{"formula": "AgGe2As3", "sg": "Cc, No. 9", "case": "600 K", "xc": "DFT-r2SCAN", "remark": "metallic, and in good metals electrons carry most of the heat; the lattice part leaves out scattering by electrons, so may be too high", "κL along a [W m⁻¹ K⁻¹]": 2.1, "lattice thermal conductivity along the b axis [W m⁻¹ K⁻¹]": 1.7, "κL,c [W m⁻¹ K⁻¹]": 1.9}